DFT results

Calculations on a two-dimensional crystal of Al2SeS with r²SCAN yield an electron affinity (EA) of 3.9 eV. Calculations on a sheet of In2Sb4Te9 with GGA-PBEsol yield an electron affinity (EA) of 4.8 eV.